{"formula": "C substituting for Ga near the Si3N4/GaN interfaces on both polar faces", "case": "3.7 Å into the GaN from interface 1, the Ga face, (0001), of GaN against Si3N4", "xc": "DFT-r2SCAN", "remark": "one site in one model; shallow levels aren't counted", "thermodynamically stable charge state for EF at the GaN valence band maximum [e]": 2, "stable charge state at the CBM of GaN [e]": 0.00}
{"formula": "near-interface O interstitial at Al2SiO5 on GaN(0001)", "case": "1.3 Å into the GaN from interface 2, the N face, (000-1), of GaN against Al2SiO5, bonded to 4 Ga at charge +2, bonded to 3 Ga at charge -2", "xc": "DFT-r2SCAN", "remark": "one site in one model; shallow levels aren't counted; includes a wider rearrangement of the stack; the defect moves or rebonds away from this site; its depth differs with its charge", "thermodynamically stable charge state for EF at the GaN valence band maximum [e]": 2, "stable charge state at the CBM of GaN [e]": -2}
{"formula": "an O vacancy with added 2 F near the interface of SiO2 on GaN(1-100)", "case": "0.7 Å into the amorphous SiO2 from interface 1", "xc": "DFT-HSE06", "remark": "one site in one model; shallow levels aren't counted", "thermodynamically stable charge state for EF at the GaN valence band maximum [e]": 1, "stable charge state at the CBM of GaN [e]": 0.00}
{"formula": "nitrogen vacancy with added hydrogen near the interface of pseudomorphic Al0.25Ga0.75N on GaN(0001)", "case": "1.0 Å into the Al0.25Ga0.75N from interface 1, the Ga face, (0001), of GaN against Al0.25Ga0.75N", "xc": "DFT-r2SCAN", "remark": "one site in one model; shallow levels aren't counted; the passivant doesn't stay bonded at the defect", "thermodynamically stable charge state for EF at the GaN valence band maximum [e]": 2, "stable charge state at the CBM of GaN [e]": 0.00}
{"formula": "near-interface O interstitial at Al2O3 on GaN(0001)", "case": "0.1 Å into the amorphous Al2O3 from interface 2, the N face, (000-1), of GaN against Al2O3, bonded to 3 Al at charge 0, bonded to 3 Al at charge -2", "xc": "DFT-r2SCAN", "remark": "one site in one model; shallow levels aren't counted; includes a wider rearrangement of the stack; the defect moves or rebonds away from this site; its depth differs with its charge", "thermodynamically stable charge state for EF at the GaN valence band maximum [e]": 0.00, "stable charge state at the CBM of GaN [e]": -2}